Crystal & System & Method & Remark & Barrier to permeation (highest point of the easiest path through the glass, relative to the free gas, median over 4 cells) [eV] & Barrier to diffusion (highest point of the easiest path through the glass, relative to the lowest site, median over 4 cells) [eV] \\
\hline
Hf$_2$Si$_2$O$_5$N$_2$ with an amorphous structure & one triplet O2 molecule & PBE0-D3(BJ) on r²SCAN+rVV10 geometries & not checked against measurements; a learned potential made the glass; the search can miss sites where the gas takes an electron or reacts; for the intact gas, which may also react with the glass; may be too low, as a cell with no path isn't counted; in some cells what the saddle joins is unconfirmed, or the gas is partly an ion, which semilocal DFT favours, or some of the gas's spin passes to the glass, or the top is approximate, as no saddle converged & 2.83 & 2.48 \\